First-principles data

diamond-cubic Ge [Fd-3m], B on Ge's site next to S on Ge's site, at the measured lattice, charge +1, C3v symmetry, local vibrational mode: the 2nd highest of 2 / RPBE / harmonic wavenumber (64-site cell, one k-point): 300 cm-1
AlN(10-10), with one NH2 on each top Al and one H on each top N, Al atom (in C2H8AlN2; bonded to N and C, and to 2 N of the surface) of the adsorbed product of the step N-AlEt2* + N2H4 → N-AlEt(NHNH2)* + C2H6 (earlier: AlEt3 monomer binds at N-H and loses Et as C2H6), coverage 1.08 per nm² / PBEsol ΔSCF on r²SCAN+rVV10 geometries (remark: its lab check passed, but had no case like this; its calibration, in a metal, may not carry over; the product may have lower forms) / core-level Al 2p3/2 binding energy (from the vacuum level of the adsorbate-free surface, calibrated to one measured line): 77.03 eV
H diffusion along the coincidence interface of Ru(0001) with N-terminated WC-type TaN(0001), periodic interface cell with 16:13 surface cells, 13.9° between the lattices, TaN strain 2.2% × 2.2% / RPBE (remark: the same calculation in r2SCAN missed its lab check; an idealized interface) / migration barrier of the interstitial H (along [2-1-10]): 0.62 eV / migration barrier of the interstitial H (along [01-10]): 0.62 eV
third transition state in the aqueous oxidation of the Si-Ge bond of Si(OH)3-GeH3 (a cluster model of SiGe) by H2O2 with F⁻, 3 further explicit waters, etchant at 1 mol/L, its parts already together, multistep oxidation; at this point: Ge-O forms, O-O breaks and H transfer / ωB97M-V/SMD//B3LYP-D4 / intrinsic atomic orbital charge on the central Si: 1.99 e / intrinsic atomic orbital charge on the leaving Ge: -0.32 e
clean Cu2O(111), Si atom (in ClH2Si; bonded to 2 H and Cl, and to O of the surface) of reacted SiH2Cl2 (split into ClH2Si (on Cu and O) and Cl (on Cu)), adsorbed at an areal density of 0.81/nm² / PBEsol ΔSCF on r²SCAN+rVV10 geometries (remark: its lab check passed, but had no case like this; another termination may be more stable; the surface is metastable, as it has a lower form; includes a rearrangement of the slab; other products may be lower; less sure, as electrons probably drifted into a level that the hole pulls down) / core-level Si 2p3/2 binding energy (from the vacuum level of the adsorbate-free surface, calibrated to one measured line): 107.22 eV
amorphous gallium-zinc oxide (1:2 Ga:Zn), O atom (neighbours Ga at 1.87 Å (which has 4 O), Ga at 1.91 Å (4 O), Ga at 2.01 Å (5 O), Zn at 2.37 Å (4 O); 2.94 Å from the defect) at an O vacancy (charge 0; the missing O was bonded to 1 Ga and 2 Zn; nearest metals Ga at 1.5 Å, Zn at 1.5 Å, Zn at 1.9 Å, Ga at 3.0 Å and Zn at 3.3 Å) / r2SCAN (remark: not checked against measurements; a learned potential made the glass; with the core hole its sign may differ) / initial-state O 1s binding-energy shift (relative to its element's mean in the defect-free film): 0.70 eV / initial-state O 1s binding-energy shift (relative to the same atom without the defect): 0.36 eV
B2H6 on a fluorinated bixbyite In2O3(111) slab with 3.4 F in bridging sites per nm², 0.56 intact molecules per nm² / RPBE-D3//r²SCAN+rVV10 (remark: not checked against measurements; at best metastable, as a reacted form is lower in r2SCAN+rVV10) / adsorption energy (negative if bound): -0.35 eV
reaction Ru(C2H5)Cp(CO)2* → Ru(C2H5)(CO)2* + (Cp)* on Ru(0001) precovered with 5.0 C2H5 per nm², 1.59 nm² of surface per periodic cell / RPBE//rev-vdW-DF2 (remark: the layer rearranges into a higher form than its reference, and a lower one may exist; the search may have missed a lower arrangement of the layer; only an estimate, as no saddle converged; the reactant is unbound in this method, so this means little) / activation barrier from the adsorbed reactant: 1.00 eV
dissociation step *CoH(PF3) → *CoH + *PF3 on the (110) facet of CoSi2 terminated by both Co and Si / optB88-vdW//rev-vdW-DF2 (remark: the same calculation in rev-vdW-DF2 missed its lab check) / activation barrier from the adsorbed reactant: 0.46 eV
inward diffusion of O at the Mo/Si-terminated tetragonal MoSi2(110) surface, the most weakly bound atom of an adsorbed layer of 9.3 O atoms/nm² (5 per cell), with the others left on the surface, from its most stable site on the surface to that up to 2.15 Å deep / BEEF-vdW on rescaled rev-vdW-DF2 geometries (remark: not checked against measurements; a whole plane shifted sideways, so it may depend on the slab's size; the highest saddle may be that of a move along the surface; the saddle leads to a state with a displaced host atom; the saddle leads to a state with another adatom moved) / overall barrier (without zero-point energy): 0.88 eV
the reaction Al(acac)Cl* → AlCl* + acac* on Al/Ru-terminated RuAl(110), acac: acetylacetonate / harmonic transition-state theory on RPBE//rev-vdW-DF2 (remark: DFT didn't follow the whole path) / log10 of the forward rate constant in s⁻¹ (200 °C): 7.0 / log10 of the forward rate constant in s⁻¹ (300 °C): 8.3 / log10 of the forward rate constant in s⁻¹ (400 °C): 9.1 / log10 of the backward rate constant in s⁻¹ (300 °C, per site at unit coverages): 10.8
aminated m-HfO2(001) (3.8 μ-NH2 nm⁻², 3.8 μ-OH nm⁻²), O atom (in ClMoO2; bonded to Mo) of the adsorbed product of the step N-H* + MoO2Cl2 → N-MoO2Cl* + HCl, adsorbed at an areal density of 0.95/nm² / r²SCAN on r²SCAN+rVV10 geometries (remark: the surface is metastable, as it has a lower form; the product may have lower forms) / adsorbate's gain of Bader electrons with the core hole (which overstates the charge transfer): 0.40
amorphous Ru36Al24N40 (a-Ru36Al24N40), quenched from the liquid, stationary atoms / r²SCAN + Kubo-Greenwood on PBEsol geometries (remark: this method missed its lab check on glasses; the true value may be far higher, owing to localization; some light atoms bonded to each other; its elements have begun to separate, so it may depend on the cell's size; a learned potential made the glass) / residual resistivity: 367 μΩ cm
Mg on Ga's site near the interface of amorphous Al2O3 on β-Ga2O3(-201), site 2.2 Å deep in the β-Ga2O3 layer from interface 1 / TASK (remark: one site in one model; the same calculation in HSE06 missed its lab check) / transition level above valence band of β-Ga2O3 (0/-1): 0.07 eV
Ta2AlC [No. 194], interstitial vanadium diffusion / PBEsol on r²SCAN geometries / magnetic moment of V (at the transition state): 0 μB
α-quartz SiO2(10-10) with 7.6 vicinal silanols per nm², etch step (*O)3SiF + HF(g) → (*O)2SiF2 + *OH (HF breaking the Si-O back bond, with a neighbouring group of the surface as the proton's relay), 1.31 nm² cell / HSE06-D3(BJ)//r²SCAN+rVV10 / calculated gap of the thin slab with its surface states (before the step): 7.42 eV / highest occupied level of the slab (before the step, relative to vacuum): -9.28 eV / lowest unoccupied level of the slab (before the step, relative to vacuum): -1.86 eV / calculated gap of the thin slab with its surface states (at the transition state): 7.29 eV / calculated gap of the thin slab with its surface states (with the products adsorbed): 7.23 eV